Simulation summary

| compound | symmetry | method | remark | excess enthalpy over a mechanical mixture of P1 LiSn2Cl5 and P1 LiPb2Cl5 [meV per atom] |
|---|---|---|---|---|
| Cl10Li2PbSn3 | P1 | DFT (PBEsol) | doubtful: the cell and its end members may not have kept one structure | 0.353 |
| Cl5LiPbSn | P1 | DFT (PBEsol) | doubtful: the cell and its end members may not have kept one structure | -0.257 |